compound  space group  case  method  result
La2IrGe3  P6/mmm  Hf_La defect (next to 12 Ge), sublattice concentration 1/8  HSE06  density of states within about 0.4 eV of the Fermi level 0.330 states/eV per atom
NbMo2  I4/mmm  -  PBEsol  bulk modulus 249 GPa
LaScGa6  P4/mmm  neutral Sc vacancy, 32-atom cell, from the pure elements  PBEsol  formation energy 2.63 eV
CoSn2  I4/mcm  Nb_Sn defect, sublattice concentration 1/16  r2SCAN+SOC  density of states within about 0.4 eV of the Fermi level 0.530 states/eV per atom